We ran PBE0-D3(BJ)//ωB97X-D3(BJ) on the reactant complex of the gas-phase abstraction Ru(cod)(CO)3 + Cl → Ru(cyclo[CH2CH2CHCHCH2CHCHCH])(CO)3 + HCl (doublet; cod: 1,5-cyclooctadiene) (remark: not checked against measurements) and found that its enthalpy at 298 K relative to the separated reactants is -166.7 kJ/mol.
When the gas-phase reaction NbF5 + CH3SH → Nb(CH3S)F4 + HF is calculated with PW6B95-D3(BJ)//ωB97X-D3(BJ) (remark: the same calculation in ωB97M-V missed its lab check on transition metals' reaction enthalpies), the reaction enthalpy at 298 K is 48.4 kJ/mol.
When the decomposition of Si3H8* into SiH3SiHSiH3* and H* over Si-terminated C54 TiSi2(111) with N(CH3)2 preadsorbed at 3.7 × 10¹⁴ cm⁻² (1.36 nm² cell) is calculated with RPBE//rev-vdW-DF2 (remark: the surface itself rearranges; the layer rearranges into a higher form than its reference, and a lower one may exist), the reverse activation barrier from the separately adsorbed products is 0.40 eV.
We ran r2SCAN on a Zn atom (bonded to 4 O; 3.90 Å from the defect) at an O vacancy with one H 3.0 Å away (charge -1; as H on metal; the missing O was bonded to 1 Ga and 2 Zn; the metals nearest to the vacant site are Ga at 1.6 Å, Zn at 1.7 Å, Zn at 2.0 Å, Zn at 3.0 Å and Zn at 3.2 Å) in In-Ga-Zn oxide (amorphous, 5:1:3 metal atomic ratio) (remark: not checked against measurements; a learned potential made the glass; it may ionize in a larger cell; metals trap two of the electrons, and in HSE06 such forms are almost never as stable as charge +1; without the cell's charged background, about 0.2 eV higher per unit of positive charge; with the core hole its sign may differ) and found that its initial-state Zn 1s binding-energy shift (relative to its element's mean in the defect-free film) is -0.05 eV and its initial-state Zn 1s binding-energy shift (relative to the same atom without the defect) is -0.02 eV.
We ran optB88-vdW//rev-vdW-DF2 on *HCOOH → *HCOO + *H on C2H5*-precovered Ru(10-15), 5.9 C2H5* nm⁻² (1.35 nm² cell) (remark: not checked against measurements; the layer rearranges into a higher form than its reference, and a lower one may exist; the layer rearranges into a lower form than its reference; the layer has a lower arrangement that the search missed; the search may have missed a lower arrangement of the layer) and found that its reaction energy (each species adsorbed separately) is -1.07 eV.
We ran r2SCAN+rVV10 on the etch step (*O)3Si(CH3) + HCl(g) → (*O)2SiCl(CH3) + *OH (HCl breaking the Si-O back bond) on (101) α-cristobalite SiO2 bearing 4.9 CH3 groups bonded to Si per nm² (1.63 nm² cell) and found that its zero-point correction to the activation barrier (from the adsorbed state) is 0.08 eV, its zero-point correction to the transition-state energy (relative to the separated reactants) is 0.13 eV, its zero-point correction to the adsorption energy before reaction is 0.05 eV and its zero-point correction to the reaction energy (from the separated reactants to the product) is 0.14 eV.
We ran r2SCAN+rVV10 on polar orthorhombic HfO2 (space group Pca2_1) with 9.38% of the cations replaced by Al and 9.38% by V (stress-free, one quasi-random Hf26Al3V3O64 cell, single domain, axis 1 the long one and 3 along the polarization as counted from fluorite) (remark: not checked against measurements) and found that its elastic constant C11 is 211 GPa, its elastic constant C22 is 338 GPa, its elastic constant C33 is 367 GPa, its elastic constant C23 is 128 GPa, its elastic constant C13 is 66 GPa and its elastic constant C12 is 76 GPa.
When an O atom (bonded to 3 Al at 1.82 to 1.93 Å; 2.8 Å from the defect's centre; 4.6 Å into the amorphous Al2O3 from the interface) at an O vacancy (charge 0; 1.9 Å into the amorphous Al2O3 from the interface) in a stack of a-Al2O3 on bixbyite-type In2O3(001) is calculated with r2SCAN ΔSCF on HSE06 geometries (remark: atoms' shifts narrowly missed their lab check; one small model of the interface), the core-level O 1s binding-energy shift (relative to the same atom without the defect) is -0.02 eV.